Computed values

According to r²SCAN+D3(BJ)-ATM, Pd5PtAg2 (space group Immm) has an average volume per atom of 15.3 Å³ per atom.